titanium molybdenum ruthenium nitride TiMo2RuN2 [Imm2] by DFT (PBEsol) (remark: without LO-TO splitting) -> maximum zone-center phonon frequency (no LO-TO splitting) 618 1/cm
cadmium zinc selenide CdZn3Se4 [R3m], (11-20) plane strained biaxially by -2.4% by Stillinger-Weber (force field) (remark: without LO-TO splitting) -> maximum zone-center phonon frequency (no LO-TO splitting) 339 1/cm
cesium cobalt selenide CsCoSe2 [C2/m] by r2SCAN meta-GGA -> mean atomic volume 23.8 Å³ per atom
zinc nitride ZnN6 [P21/c], (100) plane strained biaxially by +1% by HSE12s -> computed electronic band gap 5.08 eV
A15 Cr3Pt, pressure: 4.5 GPa by DFT (PBEsol) -> electronic DOS in a window of about ±0.2 eV centered on the Fermi energy 1.443 states/eV per atom
Mn-Al-Sn compound MnAlSn [Pnma] by DFT (PBEsol) -> mean atomic volume 15.2 Å³ per atom
Li-Pd-Au compound LiPd2Au9 [P-3m1] by DFT-LDA -> electronic DOS in a window of about ±0.4 eV centered on the Fermi energy 0.337 states/eV per atom
CdSbP [C2] by LMBJ -> computed lowest direct band-gap energy E_dir 1.338 eV